AlGaN2 in P4/mmm was studied in PBEsol, where its εs equals 30.